Calculated properties

| formula | symmetry | case | theory | remark | result |
|---|---|---|---|---|---|
| amorphous oxide with a metal composition of In:Ga:Zn = 3:1:2 | - | O atom (bonded to 3 In and 1 Zn; to 4 In without the defect; 3.98 Å from the defect) at interstitial H (charge +1; as a hydroxyl; nearest metals Zn at 2.3 Å, Zn at 2.5 Å, Zn at 2.8 Å, Ga at 3.1 Å and Zn at 3.1 Å) | LAK on r2SCAN geometries | such values missed their lab check; a learned potential made the glass | electric quadrupole coupling constant C_Q of the O-17 nucleus 1.68 MHz |
| isolated Re⁰–Tl⁰ atom pair | - | head-on approach along the lowest potential curve found, at the stated c.m. energy | scalar-relativistic CCSD(T) | not checked against measurements | distance of closest approach at 300 eV 1.034 Å |
| wurtzite Al0.67Sc0.33N in which Zn replaces 8.33% of the cations and O replaces 8.33% of the anions | - | no applied stress, one quasirandom Al28Sc16Zn4N44O4 supercell, single-domain homogeneous reversal by way of the h-BN-type structure | DFT-LDA | - | half of the polarisation reversal 2P_s along the c-axis 97.9 μC cm⁻² |
| I transfer from adsorbed SiIN(CH3)2 to the Mo/Si-terminated tetragonal MoSi2(110) surface to give SiN(CH3)2* and I* | - | - | harmonic transition-state theory on RPBE//rev-vdW-DF2 | the saddle has no imaginary mode on a rigid slab | log10 of the reverse rate constant in s⁻¹ at 300 °C, per site at unit coverages 11.7 |
| A-type lanthanum(III) oxide | - | Ge_La–Ge_La, ground-state structure at each charge state q | HSE06 hybrid DFT | not checked against measurements | lowest eigenvalue of the elastic dipole tensor in charge state 0 (positive for lattice expansion) -15.2 eV; second-largest principal component of the elastic dipole tensor for charge state 0 (positive if the defect expands the lattice) -10.0 eV; highest principal component of the elastic dipole tensor, P_max (charge state 0, positive for expansion of the host) 3.5 eV |
| interstitial H near the interface of amorphous HfO2 on amorphous SiO2 | - | 0.8 Å into the amorphous HfO2 from interface 1, bonded to 1 O at charge +1, bonded to 2 Hf at charge -1, Fermi level at the VBM of amorphous HfO2, against H2 molecules | HISS | one site in one model; not checked against measurements | ΔEf, charge state +1 -3.56 eV; ΔEf, charge state -1 4.94 eV |
| nitrided SiO2 on the 4H-SiC{0001} faces | - | C atom (bonded to 3 Si at 1.80 to 1.82 Å; 1.9 Å from the defect's centre; 3.4 Å into the 4H-SiC from the interface at the C face (000-1) of 4H-SiC) at interstitial H (charge -1; 2.1 Å into the 4H-SiC from the interface at the C face (000-1) of 4H-SiC) in a stack | r2SCAN ΔSCF on HSE06 geometries | atoms' shifts narrowly missed their lab check; one small model of the interface | EB(C 1s) − ⟨EB⟩(C 1s inside defect-free 4H-SiC) -1.82 eV |
| WN (tungsten mononitride) | Pm-3m, no. 221 | interstitial Ge diffusion | optB86b-vdW on r2SCAN geometries | not checked against measurements | activation energy for migration in three dimensions 4.82 eV; dissolution energy of Ge at the rate-limiting saddle point (reference: bulk germanium) 7.44 eV |
| oxygen vacancy in amorphous Sn–Zn–O (Sn:Zn = 2:1) | - | EF at the CBM, referenced to ½O2 | DD-PBE0 | a learned potential made the glass; not checked against measurements | root-mean-square deviation of the formation energy from its site average, charge +2 0.69 eV |
| AlH3(N(CH3)3)* on Al-terminated NiAl(100) | - | - | detailed balance with unit sticking on RPBE//rev-vdW-DF2 | the same calculation in rev-vdW-DF2 missed its lab check on binding energies | log10 of the thermal desorption rate constant k_des in s⁻¹ at 200 °C -1.9; log10 of the thermal desorption rate constant k_des in s⁻¹ at 300 °C 1.5; log10 of the thermal desorption rate constant k_des in s⁻¹ at 400 °C 3.9 |
| Cl-terminated (-111) surface of monoclinic HfO2 with 9.2 Cl atoms per nm² | - | ligand transfer Cl* + Hdmae → dmae* + HCl (dmae = 2-dimethylaminoethoxide), which hands dmae to a top Hf atom (originally bonded to 4 O and 3 Cl), lateral cell area of 1.31 nm² | RPBE//r2SCAN+rVV10 | r2SCAN+rVV10 missed its lab check on barriers; a far lower form of the product probably exists; a lower path may exist; includes the strain of a crowded layer | Ea,rev (from the adsorbed products) 0.69 eV |
| near-interface Si vacancy in Si2N2O/Si(001) | - | depth 2.3 Å in Si (interface 1), site coordinated by 4 Si | HISS | one site in one model; a nearby site is lower; a lower state of another sort isn't counted; includes a wider rearrangement of the stack; not converged with the cell's size; the same calculation in HSE06 missed its lab check | disproportionation energy U_eff for 2 D^q → D^(q+1) + D^(q−1), q = +1 0.85 eV; disproportionation energy U_eff for 2 D^q → D^(q+1) + D^(q−1), q = -1 -0.13 eV |